Within DFT (PBEsol), InGa4Al2Sb7 (space group R3m) is found to have a bulk modulus of 50 GPa.
cubic V₃Mo₅ intermetallic (space group Im-3m, cubic) was studied in DFT (PBEsol), where its bulk modulus equals 255 GPa.
Within DFT (PBEsol), trigonal Zr₆CN₅ (space group P-3m1, trigonal) is found to have a bulk modulus of 263 GPa.
Within DFT (PBEsol), rhombohedral HfMoGe₂ (hafnium molybdenum germanide) (space group R-3m, rhombohedral) is found to have a bulk modulus of 148 GPa.
Within DFT (PBEsol), orthorhombic Hf₅Au intermetallic (space group Cmmm, orthorhombic) is found to have a bulk modulus of 123 GPa.
tetragonal SrYGa intermetallic (space group P4/nmm, tetragonal) was studied in MACE-MPA-0 (machine-learned potential), where its bulk modulus equals 33 GPa.
Within hybrid DFT (HSE06), cubic ScIrCoAl intermetallic (space group F-43m, cubic) is found to have a bulk modulus of 187 GPa.
triclinic K₃ZnF₆ (potassium zinc fluoride) (space group P-1, triclinic) was studied in HSE03, where its bulk modulus equals 35 GPa.